Within r²SCAN, a neutral Y-site vacancy in trigonal Al3 Cu1 Ge2 Y3 (space group P31m) (27-atom host supercell, chemical potentials taken from the elemental phases) is found to have a formation energy E_f of 3.14 eV.

Within r²SCAN, a neutral Pd-on-Ta antisite in TaPdCu4 (space group F-43m) (24-atom cell, from the pure elements) is found to have a formation energy E_f of 0.28 eV.

A neutral Ta vacancy in LiBa4Ta3O12 (space group Im-3m) (40-atom cell, from the pure elements) was studied in DFT-LDA (remark: doubtful: it includes the strain energy of another functional's geometry), where its formation energy E_f equals 17.46 eV.

A neutral Se-site vacancy in orthorhombic Sb3 Sc4 Se1 (space group Pmm2) (32-atom host supercell, chemical potentials taken from the elemental phases) was studied in r²SCAN, where its formation energy E_f equals 5.00 eV.

Neutral interstitial H in tetragonal Mo1 Pt14 V1 (space group P4/mmm) (32-atom host supercell, chemical potentials taken from the elemental phases) was studied in DFT-LDA (remark: doubtful: it includes the strain energy of another functional's geometry), where its formation energy E_f equals -0.14 eV.

Within DFT-LDA, a neutral Si-site vacancy (site 7 of 11) in trigonal Ge5 Si11 (space group P3m1) (Si-rich limit, 64-atom supercell) (remark: doubtful: it includes the strain energy of another functional's geometry) is found to have a formation energy E_f of 2.89 eV.

A neutral Te-site vacancy (3-fold site) in trigonal As2 Te1 (space group P-3m1) (Te-rich limit, 63-atom supercell) was studied in SevenNet-l3i5 (machine-learned potential) (remark: doubtful: it includes the strain energy of another functional's geometry), where its formation energy E_f equals 0.56 eV.

Within HSE, a neutral Ag-site vacancy in tetragonal Ag2 Ca1 S4 Sn1 (space group I-42m) (32-atom host supercell, chemical potentials taken from the elemental phases) (remark: doubtful: it includes the strain energy of another functional's geometry) is found to have a formation energy E_f of 1.97 eV.

Neutral Au on the Mg site in tetragonal Au2 Bi1 Mg1 (space group P4/mmm) (32-atom host supercell, chemical potentials taken from the elemental phases) was studied in MS0 (remark: doubtful: it includes the strain energy of another functional's geometry), where its formation energy E_f equals 1.63 eV.

A neutral Au-on-Pt antisite in Sc3Pt2Au (space group P4/mmm) (24-atom cell, from the pure elements) was studied in r²SCAN, where its formation energy E_f equals 0.90 eV.

Within GGA-PBEsol, a neutral H interstitial in HfZrO2Se2 (space group Pmm2) (24-atom cell, from the pure elements) is found to have a formation energy E_f of -0.35 eV.

Within r2SCAN+SOC, a neutral Ba-site vacancy (next to 3 I, 1 Pd and 2 Se) in monoclinic Ba4 I2 Pd1 Se1 (space group P2/m) (32-atom host supercell, chemical potentials taken from the elemental phases) (remark: doubtful: it includes the strain energy of another functional's geometry) is found to have a formation energy E_f of 1.00 eV.

Neutral interstitial Li in trigonal Pt4 S1 Se7 (space group P3m1) (36-atom host supercell, chemical potentials taken from the elemental phases) was studied in vdW-DF-C09 (remark: doubtful: it includes the strain energy of another functional's geometry), where its formation energy E_f equals -1.19 eV.

A neutral Rh vacancy in SrMg2Rh2 (space group I4/mmm) (25-atom cell, from the pure elements) was studied in optB88-vdW (remark: doubtful: it includes the strain energy of another functional's geometry), where its formation energy E_f equals 0.78 eV.

Neutral interstitial Li in hexagonal Lu1 O2 Rb1 (space group P63/mmc) (32-atom host supercell, chemical potentials taken from the elemental phases) was studied in PBEsol+D3(BJ) (remark: doubtful: it includes the strain energy of another functional's geometry), where its formation energy E_f equals 1.90 eV.

Neutral interstitial He in orthorhombic C1 Rb1 (space group Pnma) (Rb-rich limit, 32-atom supercell) was studied in DFT-LDA (remark: doubtful: it includes the strain energy of another functional's geometry), where its formation energy E_f equals 0.12 eV.

Within r²SCAN, a neutral Ni-site vacancy (site 4 of 4) in monoclinic La3 Ni8 Y1 (space group Cm) (36-atom host supercell, chemical potentials taken from the elemental phases) is found to have a formation energy E_f of 1.56 eV.

Neutral Nb on the In site in hexagonal C2 In1 Nb4 Si1 (space group P-6m2) (32-atom host supercell, chemical potentials taken from the elemental phases) was studied in PET-OMat-S (machine-learned potential), where its formation energy E_f equals 0.70 eV.

Within PET-MAD-S 1.6 (machine-learned potential), a neutral Ta vacancy (next to 4 Mo and 4 W) in Ta4WMo3 (space group Pmmm) (32-atom cell, from the pure elements) is found to have a formation energy E_f of 4.82 eV.

Neutral Y on the Sn site in tetragonal Al1 Sn2 Y1 (space group P4/mmm) (32-atom host supercell, chemical potentials taken from the elemental phases) was studied in r²SCAN, where its formation energy E_f equals -0.38 eV.

A neutral Si-site vacancy in monoclinic Ag2 Ba1 Se2 Si1 Te2 (space group C2) (32-atom host supercell, chemical potentials taken from the elemental phases) was studied in GGA-PBEsol, where its formation energy E_f equals 2.13 eV.

Within GGA-PBEsol, a neutral Sb-on-As antisite (site 3 of 3) in In4Ga2As3Sb3 (space group Pm) (24-atom cell, from the pure elements) is found to have a formation energy E_f of 0.22 eV.

Within vdW-DF3-opt2, a neutral Nb-site vacancy (site 5 of 7) in orthorhombic Nb15 Ta1 (space group Cmmm) (Nb-rich limit, 32-atom supercell) (remark: doubtful: it includes the strain energy of another functional's geometry) is found to have a formation energy E_f of 3.11 eV.

Within GGA-PBEsol, a neutral Fe-site vacancy (site 2 of 2) in hexagonal Fe1 Ni2 (space group P-62m) (Fe-rich limit, 27-atom supercell) is found to have a formation energy E_f of 1.15 eV.